r²SCAN predicts that the Rh_Mg defect in B1 MgO (site fraction 1/27) has a net spin magnetisation per cell of 1 Bohr magnetons and a maximum local spin moment of 0.737 Bohr magnetons. DFT-LDA gives the Fe_V defect (site 1 of 3) in trigonal Ga₂V₃TaC₂ (P3m1, trigonal) (16.7% Fe-doped) (remark: doubtful) a net spin magnetisation per cell of 1.636 Bohr magnetons. TASK predicts that the Ga_Zn defect in orthorhombic ZnAg₂I₄ (Pmn2₁, orthorhombic) (site fraction 1/4) has a net spin magnetisation per cell of 1 Bohr magnetons and a maximum local spin moment of 0.295 Bohr magnetons. HLE16 gives the W_Nb defect in trigonal GaNbF₆ (P312, trigonal) (site fraction 1/6) a net spin magnetisation per cell of 0.993 Bohr magnetons and a maximum local spin moment of 1.008 Bohr magnetons. GGA-PBEsol predicts that the In_Ti defect in trigonal TiMgF₆ (P3̄1c, trigonal) (site fraction 1/6) has a net spin magnetisation per cell of 1 Bohr magnetons and a maximum local spin moment of 0.114 Bohr magnetons. r²SCAN gives the Fᵢ (q = 0) defect in orthorhombic Sn₂GeSiO₈ (Imm2, orthorhombic) (36 atoms/cell) a net spin magnetisation per cell of 1 Bohr magnetons and a maximum local spin moment of 0.542 Bohr magnetons. AM05 gives the N_O defect (site 4 of 8) in monoclinic ZnCdGeO₄ (Cm, monoclinic) (12.5% N-doped) a net spin magnetisation per cell of 0.982 Bohr magnetons and a maximum local spin moment of 0.575 Bohr magnetons. MS0 gives the Ir_W defect in cubic WO₃ (site fraction 1/8) (remark: doubtful: the moment doesn't fit the electron count, so bands are partly filled on this k-mesh) a net spin magnetisation per cell of 2.333 Bohr magnetons and a maximum local spin moment of 0.964 Bohr magnetons. PBEsol+SOC gives the P_O defect (site 4 of 4) in tetragonal NaI₃O₈ (P4̄, tetragonal) (6.25% P-doped) a net spin magnetisation per cell of 1 Bohr magnetons, a maximum local spin moment of 0.376 Bohr magnetons and a magnitude of the largest atomic orbital magnetic moment of 0.005 Bohr magnetons. r²SCAN predicts that the La_Zr defect in cubic V₂ZrO₇ (Pa3̄, cubic) (site fraction 1/4) has a net spin magnetisation per cell of 1 Bohr magnetons and a maximum local spin moment of 0.053 Bohr magnetons. GGA-PBEsol predicts that the W_Ga defect in rhombohedral perovskite GaLaO₃ (site fraction 1/8) has a net spin magnetisation per cell of 3 Bohr magnetons and a maximum local spin moment of 1.319 Bohr magnetons. r²SCAN predicts that the V_Ca (q = 0) defect in monoclinic CrCa₂PO₇ (Cm, monoclinic) (33 atoms/cell) has a net spin magnetisation per cell of 1 Bohr magnetons. BEEF-vdW predicts that the V_Al (q = 0) defect in orthorhombic AlGaIn₂N₄ (Amm2, orthorhombic) (32 atoms/cell) (remark: doubtful: the cell, or its vacuum, may be too small for this result) has a net spin magnetisation per cell of 1 Bohr magnetons and a maximum local spin moment of 0.273 Bohr magnetons. DFT-LDA gives Te substituting for Br in ZrSe2Br2 (C2/m) (1 in 12) a net spin magnetisation per cell of 1 Bohr magnetons and a maximum local spin moment of 0.694 Bohr magnetons. MS0 gives the V_As (q = 0) defect (site 3 of 4) in rhombohedral Al₅InAs₆ (R3, rhombohedral) (24 atoms/cell) (remark: doubtful) a net spin magnetisation per cell of 1.001 Bohr magnetons. GGA-PBEsol predicts that the Au_Se (q = 0) defect in tetragonal GaAuSe₂ (P4₂/m, tetragonal) (32 atoms/cell) (remark: doubtful: the moment doesn't fit the electron count, so bands are partly filled on this k-mesh) has a net spin magnetisation per cell of 0.749 Bohr magnetons and a maximum local spin moment of 0.063 Bohr magnetons.